First-principles data

Within LDA, (Lu + F)-doped rutile TiO₂ (16-f.u. cell, 1 Ti replaced with Lu, 1 O replaced with F) (lowest arrangement found, stress-free, space group Cm, the ideal rutile cell's axes a ≤ b) (remark: the same calculation in PBEsol on the r2SCAN+rVV10 structure missed its lab check; the rutile cell can't hold a distortion that may lower it) is found to have an optical permittivity along a of 6.93, an optical permittivity along b of 6.93 and an optical permittivity along c of 8.23.
Cr substituting for As in α-diarsenic triselenide (on the 4e site with 3 Se neighbours at a mean 2.42 Å) was studied in DD-RSH-CAM (remark: a further charge may be stable; this method missed its lab check), where its highest stable charge equals 1 e and its lowest stable charge equals -1 e.
Within RPBE on rescaled PBEsol geometries, the cubic nickel (331) surface (Fm-3m) (unreconstructed, vicinal to (111)) (remark: not checked against measurements) is found to have a work function of 4.43 eV. In the lab, Ni (Fm-3m) shows a work function of 5.15 eV (clean metal electrode).
Within r2SCAN+rVV10, the band of the O-H stretch of weakly hydrogen-bonded OH bonded to Hf and Si (mixed with the O-H stretch of hydrogen-bonded OH bonded to Si; one mode per cell) at the reacting site after the step O-HfCl3* + Me2NNH2 → O-HfCl2(NHNMe2)* + HCl (earlier: HfCl4 binds at O-H and loses Cl as HCl) on hydroxylated (101) face of α-cristobalite SiO₂ with 4.9 OH nm⁻² present as single silanols (1.6 nm² cell) (remark: the product may have lower forms) is found to have a mean length of the stretching bonds of 0.971 Å, a Cartesian force constant between the bond's two atoms (along the bond) of 45.4 eV/Å², a share of the named motion in the band of 71 % and a hydrogen-bond length from H to O of 2.46 Å.
Within HSE06 ΔSCF on r2SCAN+rVV10 geometries, a C atom (in a molecule with no bond to the surface; bonded to H and 2 C; one of 4 alike) of intact adsorbed benzotriazole on Si(100)-(2×1), with one OH and one H on each dimer, and every OH on the same side of the row (coverage 0.85 per nm²) (remark: not checked against measurements; the surface is metastable, as it has a lower form) is found to have a core-level C 1s binding-energy shift (relative to C bonded to H and 2 C in gaseous benzotriazole, a mean over 4 such atoms) of -0.61 eV.
the reaction SiH3N(CH3)2* → N(CH3)2* + SiH3* on Ni/Si-terminated NiSi(111) precovered with 1.9 (EtCp) per nm² (1.54 nm² cell) was studied in rev-vdW-DF2 (remark: this method missed its lab check on clean surfaces' barriers), where its activation barrier from the adsorbed reactant equals 0.27 eV.
Within r²SCAN, an O dangling bond (backed by one Si) with added F near the interface of SiO2 on Si(001) (model 2) (3.8 Å into the amorphous SiO2 from interface 2) (remark: one site in one model; its depth differs with its charge; the site was built around H, so may be tight; a lower structure may be missing; the passivant doesn't stay bonded at the defect; the defect moves or rebonds away from this site; not checked against measurements) is found to have a binding energy (positive if bound) relative to a free F atom (charge -1 before and after) of 3.03 eV, a binding energy (positive if bound) relative to a free F atom (Fermi level at the VBM of Si) of 3.03 eV, a binding energy (positive if bound) relative to a free F atom (Fermi level at mid-gap of Si) of 3.03 eV and a binding energy (positive if bound) relative to a free F atom (Fermi level at the CBM of Si) of 3.03 eV.
Within HSE06 on r2SCAN+rVV10 geometries, wurtzite GaN co-doped with Ca (8.33% of cation sites) and Hf (8.33% of cation sites) ((0001) film at -2% biaxial strain, one quasi-random Ga40Ca4Hf4N48 cell, lowest unconstrained path found for polarization reversal in 48 formula units) (remark: not checked against measurements) is found to have a switching barrier of 102.0 meV per formula unit.
monolayer CuLaP₂S₆ with a CuInP₂S₆-type structure (in a form with no polar shift, on the polar form's lattice) was studied in r²SCAN (remark: not checked against measurements), where its energy relative to the polar form equals 290.37 meV per 10-atom cell.
Within r²SCAN, an O atom (bonded to 2 In and 2 Zn; 3.00 Å from the defect) at interstitial H (charge +1; as a hydroxyl; nearest metals Zn at 2.6 Å, In at 2.6 Å, In at 2.7 Å, In at 2.7 Å and In at 2.8 Å) in amorphous In-Ga-Zn oxide (In:Ga:Zn = 5:1:3) (remark: such values missed their lab check; a learned potential made the glass) is found to have a quadrupole coupling C_Q of ¹⁷O of -1.72 MHz and a field-gradient asymmetry η of 0.46.
Within HSE06 ΔSCF on r2SCAN+rVV10 geometries, an N atom (in C7H12NOZr; bonded to 2 C and Zr, and to Hf of the surface) of the adsorbed product of the step O-Zr(C5H5)(NMe2)2* + H2O → O-Zr(C5H5)(NMe2)(OH)* + HNMe2 (earlier: ZrCp(NMe2)3 binds at O-H and loses NMe2 as HNMe2) on hydroxylated m-HfO₂(-111) with terminal and bridging OH coverages of 2.3 and 2.3 nm⁻² (coverage 0.76 per nm²) (remark: its lab check passed, but had no case like this; the product may have lower forms) is found to have a core-level N 1s binding energy (from the vacuum level of the adsorbate-free surface, calibrated to one measured line) of 403.17 eV.
Within HSE06 on r2SCAN geometries, an O atom (bonded to 4 Zn; 2.67 Å from the defect) at interstitial H (charge -1; as a hydroxyl; nearest metals Zn at 2.4 Å, Zn at 2.7 Å, Zn at 2.7 Å, In at 2.8 Å and In at 2.9 Å) in amorphous indium zinc oxide with an atomic In:Zn ratio of 1:3 (remark: such values missed their lab check; a learned potential made the glass; it may ionize in a larger cell; metals trap two of the electrons, and in HSE06 such forms are almost never as stable as charge +1; includes a lasting rearrangement of the glass) is found to have a quadrupole coupling C_Q of ¹⁷O of -1.94 MHz.
Within r2SCAN+rVV10, HCOOH adsorbed on fluorinated β-Ga2O3(010), with 2.9 terminal F and 8.7 bridging F per nm² (coverage 0.73 per nm², intact) (remark: the surface is metastable, as it has a lower form) is found to have a net Bader charge on the adsorbate of 0.09 e and a vacuum level shift on adsorption of -0.67 eV.
gaseous InMe2(nPr) (name: dimethyl(propyl)indium) was studied in G0W0@ωB97X-D3(BJ)//ωB97X-D3(BJ) (remark: not checked against measurements), where its binding energy of occupied level 2 (counted from the highest, with levels of like energy grouped) equals 9.2 eV, its binding energy of occupied level 3 (counted from the highest, with levels of like energy grouped) equals 12.0 eV, its binding energy of occupied level 4 (counted from the highest, with levels of like energy grouped) equals 12.0 eV, its binding energy of occupied level 5 (counted from the highest, with levels of like energy grouped) equals 12.5 eV, its binding energy of occupied level 6 (counted from the highest, with levels of like energy grouped) equals 12.9 eV and its binding energy of occupied level 7 (counted from the highest, with levels of like energy grouped) equals 13.5 eV.
Within ωB97M-V//ωB97X-D3(BJ), the reactant complex of the gas-phase ligand exchange Nb((CH3)3CN)(N(CH3)2)3 + Al(CH3)2Cl → Nb((CH3)3CN)(N(CH3)2)2Cl + Al(N(CH3)2)(CH3)2 (singlet) (remark: not checked against measurements) is found to have an enthalpy at 298 K relative to the separated reactants of -155.1 kJ/mol.
C substituting for Te in rhombohedral Bi₃SbTe₆ (R-3m) (an ordered alloy, on the 6c site with 3 Bi neighbours at a mean 3.07 Å) was studied in r2SCAN+rVV10 (remark: a lower state may be missing; the spin is unsure; this charge state isn't settled), where its local moment on the C atom (charge -1, in its PAW sphere) equals 0.40 μB.
the reaction HCHO* → HCO* + H* on Ru(0001) precovered with 2.9 PF3 per nm² (1.02 nm² cell) was studied in harmonic transition-state theory on RPBE//rev-vdW-DF2, where its log10 of the forward rate constant in s⁻¹ (200 °C) equals 12.5, its log10 of the forward rate constant in s⁻¹ (300 °C) equals 12.6, its log10 of the forward rate constant in s⁻¹ (400 °C) equals 12.8 and its log10 of the backward rate constant in s⁻¹ (300 °C, per site at unit coverages) equals 8.5.
Within r2SCAN+rVV10, a neutral S atom on Si's site in Si(001)-(2×1):H at −3.0% in-plane strain (2.22 nm² cell) (remark: a carrier lies partly on the slab's underside) is found to have a change in the cell's outward dipole (with S in the fourth atomic layer (under a dimer row), from the slab with S in the ninth atomic layer) of 0.18 e Å and a change in the cell's outward dipole (with S in the sixth atomic layer, from the slab with S in the ninth atomic layer) of 0.12 e Å.
Within HISS, the F dopant at the O site of amorphous In-Ga-O with cation ratio In:Ga = 1:5 (at an O site originally bonded to Ga at 1.84 Å, Ga at 1.90 Å, Ga at 1.98 Å) (remark: a learned potential made the glass; not checked against measurements; one site in one model; one of its charges may have a lower form; in a larger cell the conduction band may take its electrons) is found to have a transition level below conduction band (+1/-1) of -0.72 eV.
gaseous Mo(CO)4(py) (name: tetracarbonyl(pyridine)molybdenum) was studied in binary-encounter-Bethe (BEB) theory on Hartree-Fock orbitals with an ωB97M-V threshold (remark: not checked against measurements), where its peak total electron-impact ionization cross section equals 27.6 Å² and its electron energy at the peak of the ionization cross section equals 84 eV.
near-interface trivalent germanium (two Ge back bonds, one O back bond), HfO₂ on Ge(001) (0.4 Å into the Ge from interface 2, the lower (001) face of Ge against HfO2, total charge 0, reaction: Ge• + H2O → Ge-OH + H) was studied in r²SCAN (remark: one path at one site in one model; the start was held apart, and is no minimum; the released atom ends up bonded, not free; may include a change elsewhere in the stack; the path dips below its start; not checked against measurements), where its reaction energy (final less initial state) equals 0.55 eV.
Mg on Al's site next to Zr on Al's site in α-Al2O3 (R-3c) (in its lowest form at each charge) was studied in DD-r2SCAN (remark: not checked against measurements), where its transition level above valence band (0/-1) equals 7.65 eV, its pressure coefficient of the transition level's height above the valence band (0/-1) equals 15 meV/GPa and its pressure coefficient of the transition level's depth below the conduction band (0/-1) equals 35 meV/GPa.
Within r²SCAN, a Zn atom (bonded to 3 O; to 4 O without the defect; 2.35 Å from the defect) at an O vacancy holding one H (charge +1; as H on metal; the missing O was bonded to 1 Ga and 3 Zn; nearest metals Ga at 1.8 Å, Zn at 2.0 Å, Zn at 2.3 Å, Zn at 3.1 Å and Ga at 3.4 Å) in amorphous Ga-Zn oxide (Ga:Zn = 1:2) (remark: such values missed their lab check; a learned potential made the glass; includes a lasting rearrangement of the glass) is found to have a quadrupole coupling C_Q of ⁶⁷Zn of 48.9 MHz and a field-gradient asymmetry η of 0.38.
Within r2SCAN on HSE06 geometries, a Be–Zn defect pair (Be(Al)–Zn(Al)) in aluminium nitride (charge +1, spin 3/2, about Cs symmetry, nucleus: Zn with 4 N at 1.91 to 2.17 Å, part of the defect, 5.13 Å from the atom with the most spin) (remark: a lower, rearranged state exists; a state with opposed spins is lower; the ground state is unsure) is found to have a quadrupole coupling eQVzz/h of ⁶⁷Zn of -41.1 MHz and a net spin on the atom (in its Voronoi cell) of 0.116 electrons.
SiMe3Cl adsorbed on Ge(100)-(2×1), with one SH and one H on each dimer, and every SH on the same side of the row (coverage 0.78 per nm², intact) was studied in HSE06-D3//r2SCAN+rVV10 (remark: not checked against measurements), where its adsorption energy (negative if bound) equals -0.48 eV.
Within dielectric-dependent range-separated hybrid r2SCAN, Si-for-Sn substitution in suspended single-layer SnS with puckered (phosphorene-like) structure (remark: the defect holds the carrier little better than the perfect sheet does; the same atoms are lower as another defect; an unsure charge correction; a charge is only barely stable; such values missed their lab check) is found to have a transition level above valence band (0/-2) of 2.74 eV, a transition level below conduction band (0/-2) of 0.35 eV and a transition level relative to the vacuum level (0/-2) of -2.94 eV.
GeO₂/Ge(110) interface with a nearby oxygen vacancy (5.2 Å into the amorphous GeO2 from interface 1, at a site bonded to 2 Ge, Fermi level at the VBM of Ge, against O2 molecules) was studied in r²SCAN (remark: one site in one model; a charge may be bound only by the small cell; not checked against measurements), where its formation energy (charge -2) equals 4.39 eV.
An O atom (bonded to 1 Ga and 3 Zn; 3.48 Å from the defect) at interstitial H (charge -1; as H on metal; nearest metals Zn at 1.7 Å, Zn at 1.7 Å, Zn at 2.8 Å, Zn at 3.1 Å and Ga at 3.2 Å) in amorphous gallium zinc oxide with an atomic Ga:Zn ratio of 1:1 was studied in r²SCAN (remark: not checked against measurements; a learned potential made the glass; usually not the lowest form at this charge; without the cell's charged background, about 0.2 eV higher per unit of positive charge; with the core hole its sign may differ), where its initial-state O 1s binding-energy shift (relative to its element's mean in the defect-free film) equals 0.18 eV and its initial-state O 1s binding-energy shift (relative to the same atom without the defect) equals -0.11 eV.
lone hafnium atom on a free-standing one-layer 1T-HfS₂ membrane with two S vacancies, one in each face and as near each other as possible was studied in rev-vdW-DF2 on r2SCAN+rVV10 geometries (remark: the same calculation in r2SCAN+rVV10 missed its lab check; a site away from the opening is lower), where its binding energy (at its deepest site, against the free atom, positive if bound) equals 5.53 eV and its energy relative to an adatom on the pristine sheet (at its deepest site) equals -0.61 eV.
Within PBE0-D3(BJ)//ωB97X-D3(BJ), SiH₂(CH₃)(N(CH₃)₂)(g) + BH₃(g) → SiH₃N(CH₃)₂(g) + BH₂CH₃(g) (remark: not checked against measurements) is found to have an activation enthalpy at 298 K (from separated reactants, singlet path) of 7.9 kJ/mol.
The ligand transfer O* + Hacac → O-H* + acac*, which hands acac to a top W atom (originally bonded to 5 O) on bare m-WO₃(001) surface (1.08 nm² cell) was studied in r2SCAN+rVV10 (remark: its electronic state is in doubt; the saddle covers only part of the step; the saddle may be that of another motion), where its Bader charge of the reacting W atom at the transition state equals 3.12 e and its Bader charge of the reacting H atom at the transition state equals 0.63 e.
Within PBEsol ΔSCF on r2SCAN geometries, Be on Ga's site next to interstitial Li in zinc-blende GaAs (F-43m) (charge 0, atom: Li with 1 Be at 2.41 Å, 3 Ga at 2.60 Å and 6 As at 2.68 to 2.89 Å, part of the defect) (remark: such values missed their lab check, which had only other elements; one k-point can split like atoms by about 0.3 eV; less sure, as charge may have moved towards the hole) is found to have a core-level Li 1s binding-energy shift (relative to Li on Ga's site at charge -2) of 2.69 eV.